Simulation summary

| Compound | Symmetry | Method | Theoretical absorption onset relative to the band gap [eV] | Threshold energy for direct absorption of 10 per micrometer [eV] | Direct-transition absorption coefficient α(589 nm) [per μm] | Photovoltaic efficiency limit of a 0.5 μm film from direct optical transitions [%] |
|---|---|---|---|---|---|---|
| Tl3PaS4 | Cmmm | r2SCAN shifted to the HSE06 gap + SOC | 0.96 | 2.82 | 2.9 | 11.9 |
| 2H-VS2 | P63/mmc | r2SCAN+rVV10 shifted to the HSE06 gap | 0.11 | 0.72 | 28 | 17.5 |
| triclinic C10H11N3O2 | P-1 | r2SCAN+rVV10 shifted to the HSE06 gap | 0.11 | 2.90 | 0.00 | 7.9 |
| monoclinic PaCaTl2Te4 | P2/m | r2SCAN+rVV10 shifted to the HSE06 gap | 0.02 | 1.15 | 0.92 | 26.7 |
| orthorhombic In4AsP3 | Amm2 | r2SCAN+rVV10 shifted to the HSE06 gap | 0.07 | 2.50 | 6.0 | 30.1 |
| orthorhombic PuMn2O6 | Pnnm | r2SCAN+U shifted to the HSE06 gap | 0.00 | 1.30 | 15 | 32.9 |
| orthorhombic SnPtTe | Pca2_1 | r2SCAN shifted to the HSE06 gap | 0.38 | 1.12 | 50 | 0.7 |
| monoclinic AlGa2ScS6 | C2/c | r2SCAN shifted to the HSE06 gap | 0.35 | 3.63 | 0.00 | 8.3 |
| Cs3LiFeO4 | Cc | r2SCAN+U shifted to the HSE06 gap | 0.01 | 2.76 | 0.00 | 8.6 |
| monoclinic C8H12Br4CuN6 | P2_1/c | r2SCAN+rVV10 shifted to the HSE06 gap | 0.04 | 2.36 | 0.00 | 9.7 |
| tetragonal MgLiCsPo2 | I-4m2 | r2SCAN+rVV10 shifted to the HSE06 gap | 0.08 | 3.35 | 0.00 | 14.5 |
| orthorhombic HfInCuS4 | Imma | r2SCAN shifted to the HSE06 gap | 0.12 | 2.44 | 8.0 | 29.8 |
| KCmS4 | P4/nbm | r2SCAN shifted to the HSE06 gap | 0.79 | 3.32 | 0.00 | 4.4 |
| rhombohedral LuKTe2 | R-3m | r2SCAN+rVV10 shifted to the HSE06 gap | 1.19 | 3.23 | 0.00 | 1.7 |
| monoclinic AlMnCl6 | C2 | r2SCAN+U+rVV10 shifted to the HSE06 gap | 0.14 | 2.48 | 0.00 | 17.9 |
| NaAuThTe3 | Cmcm | r2SCAN+rVV10 shifted to the HSE06 gap | 0.32 | 2.33 | 3.9 | 25.5 |